- Ti2SSe3, isolated sheet, on the lattice of Sn2SSe3: LDA theoretical Eg 0.66 eV
- HfPb [Pm-3m]: LDA (VWN) density of states within about 0.2 eV of the Fermi energy 1.253 states/eV per atom, average Fermi velocity 3.412 10⁵ m/s
- trigonal NaTi2O3 [P-3m1]: PBE unit-cell edge length a 3.057 Å, unit-cell edge length c 7.809 Å, calculated density 4.380 g/cm³, mean distance to the closest neighbouring atom 2.150 Å, smallest first-neighbour distance of titanium 2.100 Å, longest Ti bond length in the first coordination shell 2.108 Å
- SrCrO4 [I41/amd]: PBEsol formation energy -2.47 eV atom⁻¹ [experiment: SrCrO4 (monoclinic, P21/c): formation enthalpy -1435 kJ/mol]